Formula & Symmetry & System & Method & Remark & Result \\
\hline
Ir(111) with one fcc-bound O atom per four top-layer Ir atoms (2×2 periodicity) & - & Cl atom (in Cl2Ga; bonded to Ga, and to Ir of the surface) of reacted GaCl3 (split into Cl2Ga (on Ir) and Cl (on Ir)), adsorbed at a surface density of 0.98 × 10¹⁴ per cm² & r2SCAN+rVV10 & other products may be lower & bond length Cl-Ga 2.35 Å; bond length Cl-Ir (to the surface) 2.43 Å; height above the adsorbate-free surface's top heavy atom 1.2 Å \\
α-TeO2 & P4_12_12, no. 92 & cadmium atom occupying a tellurium lattice site (CdTe), atoms exchanged with reservoirs of the pure elements & r2SCAN with HSE06 band edges & not checked against measurements & formation energy with Fermi level in mid gap 0.07 eV; most stable charge with Fermi level in mid gap -2 e \\
monoclinic HfO2(-111) hydroxylated to 2.3 bridged and 2.3 terminal OH groups/nm² & - & surface Hf atom (bonded to 6 O, and to Cl of the adsorbate; 1.6 Å below the adsorbate-free surface's top heavy atom; one of 2 alike) beside intact adsorbed NbCl5, adsorbed at a surface density of 0.76 × 10¹⁴ per cm² & r2SCAN on r2SCAN+rVV10 geometries & a bond of the surface opens & Bader charge of Hf (ground state) 2.64 e; Bader charge of Hf (with the core hole, counting its charge) 2.77 e \\
clean Cu2O(111) slab & - & surface Cu atom (bonded to O, and to S of the adsorbate; 0.6 Å below the adsorbate-free surface's top heavy atom) beside intact adsorbed EtSH, adsorbed at a surface density of 0.81 × 10¹⁴ per cm² & r2SCAN ΔSCF on r2SCAN+rVV10 geometries & its lab check passed, but had no case like this; another termination may be more stable; the surface is metastable, as it has a lower form; less sure for a transition metal in a compound & core-level Cu 2p3/2 binding-energy shift (relative to the substrate's own line) 0.82 eV; initial-state part of the Cu 2p3/2 shift (relative to the substrate's own line) 0.37 eV; final-state (screening) part of the Cu 2p3/2 shift (relative to the substrate's own line) 0.45 eV \\
Ta2C & P-3m1, no. 164 & boron diffusing interstitially, direction of maximum diffusivity, lying in (001), in 1 bar B2H6 + 1 bar H2, extrapolated from the dilute limit ignoring compound formation & RPBE + harmonic transition-state theory on rescaled r2SCAN geometries and vibrations & not checked against measurements; one saddle of the network is mostly a move of host atoms, with an assumed prefactor; a lower path may have been missed; beyond the dilute limit, so only a formal value & log10 of the permeability in atoms/(m s) (100 °C) -22.1; log10 of the permeability in atoms/(m s) (400 °C) 0.2; log10 of the permeability in atoms/(m s) (800 °C) 10.6 \\
O vacancy with 2 N in place of 2 O beside it near the interface of amorphous HfO2 on amorphous In2O3 & - & within non-crystalline HfO2, 0.0 Å from interface no. 1 & TASK & one site in one model; a metastable level in HSE06; involves a charge at which two N have bonded as N2 or its anion; includes a wider rearrangement of the stack; an unsure charge correction; its depth differs with its charge; the same calculation in HSE06 missed its lab check & transition level above valence band of amorphous In2O3 (+5/+4) 1.62 eV \\
monoclinic ZrO2 & P21/c & Se on O's site, charge -1, spin 1/2, on the O site with 3 Zr at a mean 2.09 Å, about C1 symmetry, nucleus: Zr with 7 O at 2.06 to 2.29 Å, 3.13 Å from the atom with the most spin & HSE06 & not checked against measurements & quadrupole coupling eQVzz/h of ⁹¹Zr -7.52 MHz; field-gradient asymmetry η 0.70 \\
reaction Rh(EtCp)* + O* → Rh* + cyclo[C(CH2CH3)(O)CHCHCHCH]* on Rh(211) & - & - & harmonic transition-state theory on rev-vdW-DF2 & this method missed its lab check on barriers; an adsorbate's ring lies on the surface, and has nearly left its metal; the saddle is only one stage's, and another may be higher; DFT didn't follow the whole path & log10 of the forward rate constant in s⁻¹ (200 °C, per site at unit coverages) -9.5; log10 of the forward rate constant in s⁻¹ (300 °C, per site at unit coverages) -5.7; log10 of the forward rate constant in s⁻¹ (400 °C, per site at unit coverages) -3.0 \\
gaseous NbEt3 & - & name: triethylniobium & ωB97M-V//ωB97X-D3(BJ) & not checked against measurements & adiabatic electron affinity (the anion is rearranged) 0.45 eV \\
diamond-cubic Ge & Fd-3m & C on Ge's site next to In on Ge's site, at the measured lattice, charge -1, C3v symmetry & RPBE & - & mean distance from C to 3 Ge neighbours (for the defect's C, 64-site cell, one k-point) 2.056 Å \\
PbZrO3 & Pbam & F on O's site, on the 4g site with 2 Zr + 1 Pb neighbours at a mean 2.21 Å & r2SCAN & - & distance from the F atom to its nearest neighbour, Zr (charge +1) 2.21 Å; displacement of the F atom from the lattice site (charge +1) 0.20 Å; distance from the F atom to its nearest neighbour, Zr (charge -1) 2.22 Å; displacement of the F atom from the lattice site (charge -1) 1.26 Å \\
RhAl & Pm-3m, no. 221 & silver diffusing by the vacancy mechanism, replacing aluminum, with an aluminum-site vacancy as its partner & r2SCAN & not checked against measurements; activation energies built on it missed their lab check & migration barrier (in all three dimensions) 2.55 eV; top of the highest hop in which the guest moves (above the lowest guest-vacancy pair) 2.55 eV \\